First-principles data

HSE06 predicts that a Ge vacancy near the HfO2/Ge(001) interface (Ge side of interface 1 (upper Ge(001) face adjoining HfO2), depth 1.8 Å, site with 4 Ge neighbors) (remark: one site in one model; one charge is only metastable; includes a wider rearrangement of the stack; not converged with the cell's size; this method missed its lab check; includes rebonding) has a vertical transition level relative to the Ge valence band maximum, q = -3 → -4 of 1.33 eV, a relaxation energy after the vertical transition from charge -3 to -4 of 0.14 eV, a vertical transition level relative to the Ge valence band maximum, q = -4 → -3 of 0.91 eV, a relaxation energy after the vertical transition from charge -4 to -3 of 0.28 eV and a ΔQ (-3/-4) of 9.5 amu^½ Å.
HSE06 predicts that a Ge vacancy near the GeO2/Ge(001) interface (d = 0.1 Å from interface 2 into a-GeO2, first shell 1 Ge / 3 O) (remark: one site in one model; one charge is only metastable; includes a wider rearrangement of the stack; the carrier is trapped on other atoms nearby; not converged with the cell's size; this method missed its lab check; includes rebonding) has a vertical transition level relative to the Ge valence band maximum, q = +1 → 0 of 0.43 eV, a relaxation energy after the vertical transition from charge +1 to 0 of 1.29 eV and a ΔQ (+1/0) of 21.0 amu^½ Å.